Simulation summary

* Si(001)-(2×1) surface terminated with hydrogen except at the reaction site, band of the antisymmetric stretch of H bonded to B and Si (mixed with the symmetric stretch of H bonded to B and Si; one mode per cell) at the reacting site after the step B2H6(g) → BH3* + BH3(g) (at the two atoms of one dimer (bare Si and bare Ge)), 2.4 nm² cell: r²SCAN+rVV10 (remark: the product may have lower forms) harmonic wavenumber 1332 cm-1, harmonic wavenumber with D in place of H 948 cm-1